We ran r2SCAN+rVV10 on rhombohedral lead tin selenide (Pb<sub>4</sub>SnSe<sub>5</sub>) (space group No. 166) (at a pressure of 3 GPa) and found that its calculated VBM–CBM gap is 0.17 eV.

When monoclinic PS (space group No. 12) (in the unit cell of AsS) is calculated with N12, the calculated VBM–CBM gap is 0.00 eV.

We ran HSE06 on monoclinic iridium nitride (IrN<sub>2</sub>) (space group No. 14) (biaxially strained by -1.5% in the (100) plane) and found that its calculated VBM–CBM gap is 1.11 eV.

We ran HSE06 on orthorhombic vanadium molybdenum oxide (V<sub>2</sub>MoO<sub>8</sub>) (space group No. 35) (ε_[100] = +1.5%, uniaxial) and found that its calculated VBM–CBM gap is 2.00 eV.